Computed values

Formula & Case & Functional & Remark & Adsorption energy (negative if bound) [eV] \\
\hline
Ta(NtBu)(NEt2)3 adsorbed on amorphous HfO2 with 6.7 OH per nm² & associative (non-dissociative) adsorption at 0.42 nm⁻² & HSE06-D3//r²SCAN+rVV10 & not checked against measurements; one small patch, and a learned potential made the glass; at best metastable, as a reacted form is lower in r2SCAN+rVV10 & -1.77 \\
CF on hydroxylated α-Al$_2$O$_3$(0001) with 15.3 bridging OH per nm² & associative (non-dissociative) adsorption at 0.73 nm⁻² & ωB97M-V//r²SCAN+rVV10 & not checked against measurements & -0.80 \\